## orthorhombic TlF [Pbcm, no. 57]
r²SCAN results
electron density-of-states effective mass: 1.10 m_0
minimum directional electron effective mass: 0.33 m_0
m*$_e$ along the heaviest axis: 0.52 m_0
splitting between the lowest and next conduction bands at the conduction band minimum: 0.12 eV
DOS effective mass m$_d$* for holes: 7.04 m_0
hole effective mass in the lightest direction: 2.01 m_0

## CsBiO2 [C2/c]
r²SCAN results
electron density-of-states effective mass: 1.751 m_0
minimum directional electron effective mass: 0.748 m_0
m*$_e$ along the heaviest axis: 1.207 m_0
splitting between the lowest and next conduction bands at the conduction band minimum: 0.76 eV
DOS effective mass m$_d$* for holes: 4.503 m_0
hole effective mass in the lightest direction: 1.331 m_0

## HgGeSe3 [C2221]
r2SCAN+rVV10 results
electron density-of-states effective mass: 0.15 m_0
minimum directional electron effective mass: 0.14 m_0
m*$_e$ along the heaviest axis: 0.19 m_0
splitting between the lowest and next conduction bands at the conduction band minimum: 0.58 eV
DOS effective mass m$_d$* for holes: 1.18 m_0
hole effective mass in the lightest direction: 0.43 m_0

## TlSbO$_3$ [R$\bar{3}$, no. 148]
r²SCAN results
electron density-of-states effective mass: 1.41 m_0
minimum directional electron effective mass: 0.86 m_0
m*$_e$ along the heaviest axis: 5.01 m_0
splitting between the lowest and next conduction bands at the conduction band minimum: 2.25 eV
DOS effective mass m$_d$* for holes: 0.97 m_0
hole effective mass in the lightest direction: 0.52 m_0